Computed values

Task: estimate the r2SCAN result for FeAl4 (C2/c).
Answer: max. atomic moment 1.02 μ_B, J_s 0.14 T, magnitude of the spin polarisation P at the Fermi energy 8 % and E(lowest non-FM order) − E(FM) 9 meV per magnetic atom

Task: estimate the r²SCAN+rVV10 result for rhombohedral Ca₃Sn₂As₂Se₂ (R3̄m, No. 166).
Answer: mean specific surface energy of the Wulff polyhedron 0.45 J/m^2, area fraction of the dominant facet family in the Wulff shape 63 %, Wulff shape flatness 3.05, elongation of the Wulff shape 1, Wadell sphericity of the Wulff polyhedron 0.73 and formation energy of a 5 nm nanoparticle -1.248 eV atom⁻¹

Task: estimate the r2SCAN result for rhombohedral NaBiHf₂O₆(101̄0) (R3, No. 146).
Answer: E_surf 1.24 J/m^2

Q: What does r²SCAN0 give for monoclinic Sr₈Ca₇AgO₁₆ (C2/m, No. 12)?
A: The ρ is 4.54 g/cm³ and the E_compound − E_competing phases is 72 meV per atom.